Computed values

Compound  Space group  Case  Functional  Remark  Result
Y4CNS2  P2/m  biaxially strained by -0.8% in the (001) plane  HSE03  -  mean density of states in a window of roughly ±0.2 eV centred on EF 0.201 states/eV per atom; elastic strain energy 1.898 meV atom⁻¹; mean in-plane stress σ∥ (positive = tensile) -2.074 GPa
B2Br3I3  Pm  at 6 GPa  vdW-DF3-opt1  -  cell volume per atom 25.0 Å³ per atom
Ti4PtNiAl6  Imm2  -  LDA  -  mean density of states in a window of roughly ±0.4 eV centred on EF 0.727 states/eV per atom
Li3SbO4  I4/mmm  -  TASK  -  calculated VBM–CBM gap 2.97 eV
V3MoC4  I4/mmm  -  MACE-MPA-0 (machine-learned potential)  -  cell volume per atom 9.4 Å³ per atom
YLuN2  P-3m1  at 16 GPa  MS1  doubtful: the gap is so narrow that the bands may be crossed or inverted  calculated Eg^dir 0.623 eV
double perovskite Sr2AlTaO6  Fm-3m  -  DD-RSH-CAM  -  strong optical absorption onset E_onset at 10 μm⁻¹ 7.052 eV; power reflection coefficient at 589 nm 9.856 %; refractive index n (λ = 589 nm) 1.915; imaginary refractive index (589 nm) 0.000; refractive index n (λ = 193 nm) 2.346; imaginary refractive index (193 nm) 0.004
TiNbAl6  Cmme  at 8 GPa  PBEsol+DMFT  -  largest paramagnetic-state d-shell local moment at long times 0.139 μ_B; largest instantaneous d-shell moment m_inst 1.711 μ_B; quasiparticle mass enhancement 1.115
Al2Ge2O7  P4_32_12  -  MACE-MPA-0 (machine-learned potential)  -  ΔHf -2.27 eV/atom
CoFeBi2O8  Cmmm  -  HSE06  -  magnetization M 0.41 Bohr magnetons per atom
C6H4ClN3  P-1  -  optPBE-vdW  doubtful  direction-averaged hole mass mh (harmonic mean) 4.312 m0
In2TiBr2I4  C2/m  at the lattice parameters of In2ZrBr2I4  PBEsol  -  me* 1.21 m0
ZrTiVS6  Cm  -  LDA  -  mean density of states in a window of roughly ±0.2 eV centred on EF 0.500 states/eV per atom; spin polarisation of the electronic states near the Fermi level 83.85 %; highest spin moment of any atom 1.088 μ_B
TaTi3V6W2  R-3m  R-3m order with 50% unlike pairs  N12  doubtful: it includes the strain energy of another functional's geometry  energy relative to the ordered R3m structure 0.358 meV atom⁻¹
C2H6Se6  P2_1/c  -0.5% uniaxial strain parallel to [010]  HSE06+D3  doubtful  direction-averaged hole mass mh (harmonic mean) 3.030 m0
CuAl4MnSe8  R3m  -  r2SCAN+rVV10  -  mean density of states in a window of roughly ±0.4 eV centred on EF 0.145 states/eV per atom; spin polarisation of the electronic states near the Fermi level 94.61 %; highest spin moment of any atom 4.064 μ_B